First-principles data

| Compound | Symmetry | Case | Functional | Remark | Transverse Lorentz-force magnetoresistance Δρ/ρ (mean over three axes, B × MFP = 100 T nm) [%] | Transverse Lorentz-force magnetoresistance Δρ/ρ (mean over three axes, B × MFP = 1000 T nm) [%] | Longitudinal Lorentz-force magnetoresistance Δρ/ρ0 (three-axis mean, B × mean free path = 100 T nm) [%] | Longitudinal Lorentz-force magnetoresistance Δρ/ρ0 (three-axis mean, B × mean free path = 1000 T nm) [%] |
|---|---|---|---|---|---|---|---|---|
| SrAu3Ge | P4/nmm | r2SCAN structure | PBEsol + Boltzmann transport with a constant mean free path | not checked against measurements | 2.3 | 55 | 1.1 | 23 |
| W3NiB3 | Cmcm | r2SCAN structure, axes a < b < c | LAK + Boltzmann transport with a constant mean free path | not checked against measurements | 1.5 | 37 | 0.64 | 14 |